[r2SCAN] monoclinic Cs3K3H4F2 (C2) (remark: doubtful: the cell and its end members may not have kept one structure): E_mix (ref. K3H2F and Cs3H2F, both Immm) = 23.17 meV per atom
[r2SCAN+D3(BJ)-ATM+SOC] monoclinic CsK5H4F2 (C2/m): E_mix (ref. K3H2F and Cs3H2F, both Immm) = 16.38 meV per atom